Computed values

formula & space group & system & method & remark & result \\
\hline
elemental ruthenium (Ru) & Fm-3m, no. 225 & Ta on Ru's site at the intrinsic stacking fault on (111) & r²SCAN (VASP) & not checked against measurements & ΔE$_{seg}$ (site adjacent to the fault plane, nearest position, negative = segregation favored) 0.213 eV; ΔE$_{seg}$ (most favorable site near the fault, negative = segregation favored) -0.047 eV \\
carborundum (SiC) & P6$_{3}$mc, no. 186 & C on Si's site at the stacking fault (4,1) on (0001), 4H stacking, Zhdanov indices ordered towards the Si face, total charge 0 e & PBEsol on rescaled r²SCAN geometries (VASP) & not checked against measurements & segregation energy at the site closest to the fault plane (relative to the bulk cubic site, negative if bound) 0.022 eV; minimum segregation energy over sites near the fault (with respect to the cubic site in the bulk, negative for attraction) -0.012 eV \\